Simulation summary

Ca2In (space group #62), (101) surface plane, terminated by In over Ca and Ca
functional: DFT (r2SCAN)
directionally averaged tensile surface stress: 0.2 N/m

ScGa2 (space group #65), (001) surface plane, terminated by a half layer of Ga over Sc2Ga
functional: DFT (r2SCAN)
directionally averaged tensile surface stress: 0.6 N/m

C20H26O16Zn2 (space group #2), (100) surface plane, terminated by Zn over O
functional: r²SCAN+rVV10
directionally averaged tensile surface stress: -0.1 N/m

BaYPt2Zn2 (space group #164), (10-11) surface plane, terminated by a half layer of Y over Pt
functional: DFT (r2SCAN)
directionally averaged tensile surface stress: 0.3 N/m

Ni2Ga (space group P63/mmc), (10-10) surface, ending in half a plane of Ni over NiGa
functional: DFT (r2SCAN)
directionally averaged tensile surface stress: 2.2 N/m

Y4AsTe2Se (space group P2/m), (111) surface, ending in 2 Y over AsTe2Se
functional: r²SCAN+rVV10
directionally averaged tensile surface stress: 1.6 N/m

LaRhAsN (space group #129), (100) surface plane, terminated by LaRhAsN over LaRhAsN
functional: DFT (r2SCAN)
directionally averaged tensile surface stress: -0.1 N/m

Sr3Al2Ge4 (space group C2/m), (20-1) surface, ending in Sr over Ge
functional: DFT (r2SCAN)
directionally averaged tensile surface stress: -0.2 N/m

FeGa4Al (space group #140), (001) surface plane, terminated by a half layer of Al over 2 Ga
functional: DFT (r2SCAN)
directionally averaged tensile surface stress: 0.4 N/m

NaHSeO4 (space group P21/c), (001) surface, ending in Na over O
functional: DFT (r2SCAN)
directionally averaged tensile surface stress: -0.1 N/m

C14H20CuN4O12Zn (space group #2), (10-2) surface plane, terminated by a half layer of H4O2 over HO
functional: r²SCAN+rVV10
directionally averaged tensile surface stress: 0.2 N/m

Ca3Au (space group #62), (100) surface plane, terminated by 2 Ca over Au
functional: DFT (r2SCAN)
directionally averaged tensile surface stress: 0.6 N/m

Ca5Ni15B4 (space group P63/mmc), (10-10) surface, ending in Ca5Ni5B2 over 8 Ni
functional: DFT (r2SCAN)
directionally averaged tensile surface stress: 1.5 N/m

Co2TiSi (space group #225), (111) surface plane, terminated by a half layer of Ti over Co
functional: DFT (r2SCAN)
directionally averaged tensile surface stress: 3.1 N/m

Ba3Cu2Ag4 (space group C2/m), (100) surface, ending in half a plane of Ba over Ag
functional: DFT (r2SCAN)
directionally averaged tensile surface stress: 0.3 N/m

Ca4ZnSn2 (space group R-3m), (0001) surface, ending in Ca over Sn
functional: DFT (r2SCAN)
directionally averaged tensile surface stress: 0.6 N/m